Simulation summary

Within r2SCAN, RhNi6Cu5 (space group Immm) is found to have a N(E) within ~0.4 eV of EF of 1.002 states/eV per atom, a spin polarisation near the Fermi level of -50.63 % and a highest spin magnetic moment among all atomic sites of 0.622 Bohr magnetons.
Within PBEsol, LaY3Ge2Mo2O16 (space group C2) (-1.5% (010) biaxial strain) (remark: doubtful) is found to have a directionally averaged hole effective mass (harmonic mean) of 3.808 m0.
Within HSE06, TiFeN (space group P4/nmm) (remark: without LO-TO splitting) is found to have a highest optical phonon frequency at Γ of 600 cm^-1.
Within PBEsol, Sm2FeGe4 (space group Amm2) is found to have a N(E) within ~0.2 eV of EF of 2.988 states/eV per atom, a spin polarisation near the Fermi level of 77.95 % and a highest spin magnetic moment among all atomic sites of 5.515 Bohr magnetons.
Co4Pd3Pt2 (space group C2/m) was studied in HSE06, where its theoretical band gap equals 0.0 eV.
Ba3SrNb2O9 (space group P-3m1) was studied in MS-PBEl (remark: doubtful: the result may have an error that comes from the set-up or the analysis), where its average electron effective mass equals 0.91 m0.
Within r2SCAN, Al8PAs3Sb4 (space group C2) (-0.75% uniaxial strain along [010]) is found to have an average volume per atom of 26 Å³/atom.
PdCuSb4 (space group P4/mmm) was studied in SevenNet-l3i5 (machine-learned potential) (remark: without LO-TO splitting), where its highest optical phonon frequency at Γ equals 113 cm^-1.
SiC2N4 (space group Pn-3m) was studied in r2SCAN+rVV10, where its median of the energy distribution of optical transitions equals 6.718 eV.
Within SevenNet-0 (machine-learned potential), ScSiO (space group R-3m) is found to have an incompressibility of 118 GPa.
BaScIn2O6 (space group R-3) was studied in WC (remark: doubtful: it includes the strain energy of another functional's geometry), where its ΔEf equals -2.1 eV atom⁻¹.
silver tetracyanoborate (space group P-43m) (at p = 6 GPa) was studied in HSE06, where its theoretical band gap equals 5.8 eV.
Within LDA, cubic Laves phase UIr2 (remark: doubtful) is found to have a lowest zone-center optical phonon frequency (negative if imaginary) of -43.01 cm^-1.
SnCd5Se3TeS2 (space group Cm) was studied in PBEsol, where its average distance from the Cd site to its 6 nearest neighbors equals 2.825 Å.
MoSi2-type Zr2Pd (space group I4/mmm) was studied in LDA (remark: doubtful: it includes the strain energy of another functional's geometry), where its ΔEf equals -0.5 eV atom⁻¹.
Within vdW-DF2, CsGa6 (space group Pm-3m) is found to have a N(E) within ~0.2 eV of EF of 0.506 states/eV per atom.
Within HSE06, LaInS2 (space group R-3m) (at p = 1 GPa) is found to have a theoretical band gap of 2.0 eV.
cubic SnTiO3 (space group Pm-3m) (started as Pmmm) was studied in r2SCAN (remark: doubtful: it includes the strain energy of another functional's geometry), where its relative energy E_rel (reference: P4mm structure) equals 116.2 meV per atom.
Within r2SCAN, GaAl5SbAs5 (space group Pmm2) (+1.5% shear strain between [100] and [010]) is found to have a directionally averaged hole effective mass (harmonic mean) of 0.283 m0, a strain energy of 0.505 meV per atom and a τ_shear of 0.452 GPa.
SrMnSn (space group P4/nmm) (at 2 GPa) was studied in PBEsol+DMFT, where its long-time d-shell moment in the paramagnet (maximum over sites) equals 4.671 Bohr magnetons and its largest instantaneous d-shell magnetic moment equals 4.711 Bohr magnetons.
Bi2InS4Cl (space group C2/m) was studied in vdW-DF3-opt1, where its average electron effective mass equals 0.25 m0.
Within MACE-MPA-0 (machine-learned potential), Sn3Ge2Si (space group P3m1) is found to have an average volume per atom of 29 Å³/atom.
FeCo2Ni9 (space group P4/mmm) (at p = 4 GPa) was studied in r2SCAN+rVV10, where its magnetic moment equals 1.1 μB per atom.
C2H4FNS (space group P-1) was studied in r2SCAN+D3(BJ), where its density ρ equals 1.578 g/cm^3, its mean NN distance equals 1.192 Å, its lattice parameter b equals 5.821 Å and its mean first-shell distance ⟨R⟩ for the S site equals 1.668 Å.